With RPBE-D3//r2SCAN+rVV10, we obtain for PH2(tBu) adsorbed on hydroxylated α-Al2O3(0001), with 15.3 bridging OH per nm² (molecular adsorption, coverage 0.73 nm⁻²) (remark: not checked against measurements) an adsorption energy (negative if bound) of -0.54 eV.